First-principles data

| crystal | case | method | remark | lowest removal energy found among the sites, with any ligands supplied by the surface [eV] |
|---|---|---|---|---|
| Si(110) with top-site H termination (one H per top Si atom) and 4.8 Br per nm² substituted for H | removal of one surface atom as SiBr(g), periodic surface cell, 1.25 nm² in area | RPBE//r2SCAN+rVV10 | not checked against measurements; an upper bound | 4.03 |